Computed values

HLE16 predicts that substitutional B on the C site in Ba<sub>3</sub>RhC<sub>3</sub>N<sub>3</sub> (P6<sub>3</sub>/m) (1/12 substitution) has a total magnetization of the cell of 0.999 μB and a maximum spin magnetic moment on a single atom of 0.209 μB.